Simulation summary

According to HSE06, La_Hf-V_O in monoclinic hafnia (P21/c) (charge +2, spin 1/2, on the O site with 3 Hf at a mean 2.08 Å, about C1 symmetry, nucleus: Hf with 7 O at 2.06 to 2.18 Å, 4.34 Å from the atom with the most spin) (remark: the isotropic part lacks core polarization) has an isotropic ¹⁷⁷Hf hyperfine coupling a of 4.89 MHz and an axial ¹⁷⁷Hf hyperfine coupling b (A∥ = a + 2b) of 1.22 MHz.